DFT results

Ce-substituted Pca2₁ Hf0.5Zr0.5O2, 12.5% of cation sites ((001) film, +2% biaxial strain, Hf14Zr14Ce4O64 SQS cell, homogeneous polarization switching with polar and spacer layers interchanged) was studied in r2SCAN+rVV10, where its mean displacement of the anion sublattice relative to the cation sublattice equals 0.491 Å and its anion effective charge Z_eff averaged over its displacement equals -1.85 e.
Within r2SCAN+rVV10, polar o-ZrO2 with 6.25% of the cations replaced by La and 1.56% of the O sites left vacant as compensation ((111) film, +1% biaxial strain, Zr30La2O63 SQS cell, homogeneous polarization switching via the tetragonal phase) (remark: the tetragonal structure is distorted) is found to have a mean displacement of the anion sublattice relative to the cation sublattice of 0.494 Å and an anion effective charge Z_eff averaged over its displacement of -1.96 e.
Within r2SCAN+rVV10, polar o-Hf0.5Zr0.5O2 with 6.25% of the cations replaced by Mg and 3.12% of the O sites left vacant as compensation (ε = +2% (biaxial), (001) film, Hf15Zr15Mg2O62 SQS supercell, uniform P reversal, oxygen moving across the cation planes via a Pbcm structure) is found to have a mean displacement of the anion sublattice relative to the cation sublattice of 0.764 Å and an anion effective charge Z_eff averaged over its displacement of -2.04 e.
Ti-substituted Pca2₁ HfO2, 12.5% of cation sites ((111) film, -2% biaxial strain, Hf28Ti4O64 SQS cell, homogeneous polarization switching via the tetragonal phase) was studied in r2SCAN+rVV10 (remark: the tetragonal structure is distorted), where its mean displacement of the anion sublattice relative to the cation sublattice equals 0.600 Å and its anion effective charge Z_eff averaged over its displacement equals -1.97 e.
Within r2SCAN+rVV10, Sc,H-codoped polar orthorhombic ZrO2 (Pca2₁) with Sc on 3.12% of cation sites and H on 1.56% of anion sites (zero pressure, single Zr31ScO63H SQS realization, uniform (no nucleation or domain walls) switching through the tetragonal phase) is found to have a mean displacement of the anion sublattice relative to the cation sublattice of 0.571 Å and an anion effective charge Z_eff averaged over its displacement of -1.94 e.
Within r2SCAN+rVV10, polar o-ZrO2 with 6.25% of the cations replaced by Sr and 3.12% of the O sites left vacant as compensation (ε = -2% (biaxial), (111) film, Zr30Sr2O62 SQS supercell, uniform P reversal, oxygen moving across the cation planes via a Pbcm structure) is found to have a mean displacement of the anion sublattice relative to the cation sublattice of 0.680 Å and an anion effective charge Z_eff averaged over its displacement of -2.00 e.
Within r2SCAN+rVV10, Ti-substituted Pca2₁ ZrO2, 12.5% of cation sites ((001) film, 0% biaxial strain, Zr28Ti4O64 SQS cell, homogeneous polarization switching via the tetragonal phase) is found to have a mean displacement of the anion sublattice relative to the cation sublattice of 0.542 Å and an anion effective charge Z_eff averaged over its displacement of -1.97 e.
wurtzite-structure Al0.75Sc0.25N containing 4.17 at.% magnesium and 4.17 at.% hafnium relative to total cations (cell relaxed to zero stress, single Al32Sc12Hf2Mg2N48 SQS, all units switched together via the layered hexagonal phase) was studied in r2SCAN+rVV10, where its mean displacement of the anion sublattice relative to the cation sublattice equals 1.061 Å and its anion effective charge Z_eff averaged over its displacement equals -3.01 e.
polar orthorhombic (Pca21) HfO2 with Y on 6.25% of the cation sites and compensating vacancies on 1.56% of the O sites ((001) film at +1% biaxial strain, one quasi-random Hf30Y2O63 cell, uniform polarization reversal with the polar and spacer layers swapping roles) was studied in r2SCAN+rVV10, where its mean displacement of the anion sublattice relative to the cation sublattice equals 0.518 Å and its anion effective charge Z_eff averaged over its displacement equals -1.91 e.
Y,V-codoped polar orthorhombic ZrO2 (Pca2₁) with 9.38% Y and 9.38% V on the cation sites (0 GPa, one Zr26Y3V3O64 quasirandom supercell, spatially uniform +P to −P switching, cross-plane oxygen motion through Pbcm) was studied in r2SCAN+rVV10 (remark: the polar phase is strongly distorted), where its mean displacement of the anion sublattice relative to the cation sublattice equals 0.874 Å and its anion effective charge Z_eff averaged over its displacement equals -2.01 e.
Within r2SCAN+rVV10, Sn-substituted Pca2₁ HfO2, 6.25% of cation sites ((111) film, -2% biaxial strain, Hf30Sn2O64 SQS cell, homogeneous polarization switching with polar and spacer layers interchanged) is found to have a mean displacement of the anion sublattice relative to the cation sublattice of 0.593 Å and an anion effective charge Z_eff averaged over its displacement of -1.95 e.
Within r2SCAN+rVV10, polar orthorhombic (Pca21) ZrO2 with La on 6.25% of the cation sites and Mo on 3.12% of the cation sites (stress-free, one quasi-random Zr29La2MoO64 cell, uniform polarization reversal with the polar and spacer layers swapping roles) is found to have a mean displacement of the anion sublattice relative to the cation sublattice of 0.560 Å and an anion effective charge Z_eff averaged over its displacement of -1.97 e.
Within r2SCAN+rVV10, wurtzite-structure GaN containing 25 at.% beryllium and 25 at.% hafnium relative to total cations (cell relaxed to zero stress, single Ga24Be12Hf12N48 SQS, all units switched together via the layered hexagonal phase) is found to have a mean displacement of the anion sublattice relative to the cation sublattice of 1.046 Å and an anion effective charge Z_eff averaged over its displacement of -2.93 e.
wurtzite GaN with Be on 8.33% of the cation sites and Ge on 8.33% of the cation sites (stress-free, one quasi-random Ga40Be4Ge4N48 cell, uniform polarization reversal through the layered hexagonal structure) was studied in r2SCAN+rVV10, where its mean displacement of the anion sublattice relative to the cation sublattice equals 1.258 Å and its anion effective charge Z_eff averaged over its displacement equals -2.98 e.
Within r2SCAN+rVV10, polar orthorhombic (Pca21) HfO2 with Sc on 6.25% of the cation sites and compensating vacancies on 1.56% of the O sites ((111) film at +1% biaxial strain, one quasi-random Hf30Sc2O63 cell, uniform polarization reversal with the polar and spacer layers swapping roles) is found to have a mean displacement of the anion sublattice relative to the cation sublattice of 0.522 Å and an anion effective charge Z_eff averaged over its displacement of -1.94 e.
Ce-substituted Pca2₁ ZrO2, 12.5% of cation sites ((001) film, +2% biaxial strain, Zr28Ce4O64 SQS cell, homogeneous polarization switching with polar and spacer layers interchanged) was studied in r2SCAN+rVV10, where its mean displacement of the anion sublattice relative to the cation sublattice equals 0.483 Å and its anion effective charge Z_eff averaged over its displacement equals -1.86 e.